Simulation summary

* [NbO(C2H3O2)(OH)2(H2O)2] in aqueous solution, distorted octahedral, singlet, ligand bound by 1 carboxyl O; ligand, in any protonation state: acetate: B3LYP-D4/C-PCM with no outer waters length of the bond between Nb and the carboxyl O of the ligand 2.079 angstrom, Nb–O bond length for the oxo ligand 1.733 angstrom, bond length R(Nb–OH) 1.943 angstrom, distance from Nb to the nearest coordinated water oxygen 2.228 angstrom, d_max(Nb–OH2) 2.451 angstrom